Calculated properties

compound	space group	functional	remark	result
titanium monosilicide	P63/mmc	TPSS	doubtful: it includes the strain energy of another functional's geometry	relative energy E_rel (reference: Cmmm structure) 563.3 meV/atom
NiCo2Al2	P3m1	LAK	-	computed bandgap 0.00 eV
V4P2O	P-6m2	PET-OMat-S (machine-learned potential)	-	VRH shear modulus G 19.41 GPa; Young's modulus (Voigt–Reuss–Hill average) 54.73 GPa; C11 109.9 GPa; C12 104.0 GPa; C13 84.60 GPa; C33 147.1 GPa
ordered GaTe0.5Se0.5	P63mc	vdW-DF-C09	-	effective mass of electrons 0.08 mₑ